{"formula": "Co", "case": "(0001)-oriented slab, ca. 14 Å thick, outermost cobalt exchanged for silver", "xc": "DFT (r2SCAN)", "workfunction [eV]": 4.82}
{"formula": "Ta2WN3", "case": "(10-10)-oriented slab, approximately 9 Å thick, indexed in the ordered unit cell, with P on the outermost N sites", "xc": "DFT (PBEsol)", "workfunction [eV]": 4.89}
{"formula": "TiGeSi", "sg": "F222", "case": "(110) surface, 8.5 Å film", "xc": "DFT (PBE)", "workfunction [eV]": 4.01}
{"formula": "CrS2(1 1 0) surface", "sg": "I-42d", "case": "d_slab = 7.2 Å", "xc": "DFT-LDA", "workfunction [eV]": 5.59}
{"formula": "ScHf3(10-10) surface", "sg": "P6_3/mmc", "case": "d_slab = 11.1 Å", "xc": "DFT (PBE)", "workfunction [eV]": 3.56}
{"formula": "CoSi2(1 1 0) surface", "sg": "P4/mmm", "case": "d_slab = 9.5 Å", "xc": "DFT (PBEsol)", "workfunction [eV]": 4.78, "expt.": "CoSi2 (Fm-3m): work function = 4.62 eV (polycrystal)"}
{"formula": "LuTiN2(1 1 0) surface", "sg": "P4/mmm", "case": "d_slab = 8.9 Å", "xc": "DFT (PBEsol)", "workfunction [eV]": 2.34}
{"formula": "C54 TiSi2(0 1 0) surface", "sg": "Fddd", "case": "d_slab = 10.3 Å", "xc": "DFT (PBEsol)", "workfunction [eV]": 4.67, "expt.": "TiSi2 (Fddd): work function = 3.95 eV"}
{"formula": "SrCd", "case": "(110) film, about 11 Å thick, with Ba for the outermost Sr", "xc": "DFT (PBEsol)", "workfunction [eV]": 2.52}
{"formula": "HfRu", "case": "(110) film, about 9 Å thick, with Zr for the outermost Hf", "xc": "DFT (PBEsol)", "workfunction [eV]": 4.35}
{"formula": "HfGa2-type TiAl2(0 0 1) surface", "case": "d_slab = 6.0 Å", "xc": "DFT (PBEsol)", "workfunction [eV]": 4.38}
{"formula": "HfTaS2Te2", "case": "2D sheet", "xc": "DFT (PBE)", "workfunction [eV]": 4.58}
{"formula": "MoSeTe", "sg": "R3m", "case": "2D sheet, 4-layer stack", "xc": "r2SCAN+rVV10", "remark": "doubtful", "workfunction [eV]": 5.58}
{"formula": "Al", "case": "(111)-oriented slab, ca. 12 Å thick, outermost aluminum exchanged for titanium", "xc": "DFT (PBE)", "workfunction [eV]": 4.39}
{"formula": "MnFe3(11-20) surface", "sg": "P-6m2", "case": "d_slab = 3.7 Å", "xc": "DFT (PBEsol)", "remark": "doubtful", "workfunction [eV]": 4.57}
{"formula": "TiNbP2(1 0 0) surface", "sg": "Imm2", "case": "d_slab = 5.0 Å", "xc": "rev-vdW-DF2", "workfunction [eV]": 4.41}